Computed values

formula; method; remark; reaction energy at infinite separation of the adsorbed species [eV]
reaction Ru(EtCp)* → Ru(cyclo[C(CHCH3)CHCHCHCH])* + H* on Ru(0001); optB88-vdW//rev-vdW-DF2; this method puts whole depositions too far uphill; 0.09